Within rev-vdW-DF2, CH₂CH(CH₂)NC(CH₂)NC(CH₂)CH₂(ads) → CH₂C(CH₂)NC(CH₂)N(ads) + CH₂CHCH₂(ads) on NiSi(010) (Ni–Si termination, axis order b < a < c) is found to have a d(N–C) at the transition state for the bond being cleaved of 2.21 Å, an imaginary frequency of the transition state (magnitude, rigid slab) of 251 cm⁻¹, a net adsorbate charge at the transition state from Bader analysis of -2.91 e and a ZPE(TS) − ZPE(reactant state) of -0.09 eV.